First-principles data

| compound | symmetry | functional | result |
|---|---|---|---|
| CaLa2Co9 | R-3m, No. 166 | DFT-r2SCAN | magnetization 0.78 T; spin polarisation P(E_F) -46 % |
| TlCuScF6 | C2, No. 5 | DFT-r2SCAN | magnetization 0.075 T |
| Sc5CoPd4 | P4/mmm, No. 123 | DFT-r2SCAN | magnetization 0.035 T; spin polarisation P(E_F) 4 % |
| Rb2CaNpO6 | Fm-3m | DFT-r2SCAN | magnetization 0.072 T; spin polarisation P(E_F) -100 % |
| Y2MnCo3 | P63/mmc | DFT-r2SCAN | magnetization 0.81 T; spin polarisation P(E_F) -37 % |
| Mn3Fe2RhAs3 | Amm2 | DFT-r2SCAN | magnetization 1.35 T; spin polarisation P(E_F) 11 % |
| SrNi3 | R-3m | DFT-r2SCAN | magnetization 0.14 T; spin polarisation P(E_F) -36 % |
| molybdenum(V) fluoride (MoF5) | C2/c, No. 15 | r²SCAN+U+rVV10 | magnetization 0.14 T |
| Ti2CuZn3 | Fmmm, No. 69 | DFT-r2SCAN | magnetization 0.24 T; spin polarisation P(E_F) -3 % |
| WCrMnAl | F-43m, No. 216 | DFT-r2SCAN | magnetization 0.45 T; spin polarisation P(E_F) -98 % |
| V12FeGa3 | Pmmm, No. 47 | DFT-r2SCAN | magnetization 0.12 T; spin polarisation P(E_F) -12 % |
| Cu5Cr2O2(PO4)4 | C2/m, No. 12 | r²SCAN+U | magnetization 0.037 T |
| Li2TlMnCl6 | P-1, No. 2 | r²SCAN+U+rVV10 | magnetization 0.19 T |
| Na5GdMo4O16 | I4_1/a, No. 88 | DFT-r2SCAN | magnetization 0.22 T |
| AgGa2S4 | P-42m, No. 111 | DFT-r2SCAN | magnetization 0.029 T; spin polarisation P(E_F) 1 % |
| Rb2RhBr2F4 | I4/mmm, No. 139 | DFT-r2SCAN | magnetization 0.058 T |